Simulation summary

Crystal  Symmetry  Method  Result
In5As3S3  Pmm2  Boltzmann equation in r2SCAN+rVV10  Wigner coherence term as a fraction of the total lattice thermal conductivity at 300 K (r2SCAN, Boltzmann transport) 1.94 %; κL,max/κL,min at 300 K (r2SCAN, BTE) 2.72; minimum principal component of κph(300 K) from the BTE at the r²SCAN level 2.32 W/m·K; r2SCAN Boltzmann-equation mean phonon linewidth relative to frequency at 300 K 1.70 %; r²SCAN+rVV10 κl,avg at T = 300 K 4 W/m·K
intermetallic NaBa₄Cd₃  Pmmm, no. 47  r2SCAN  net spin moment 0.00 μB/atom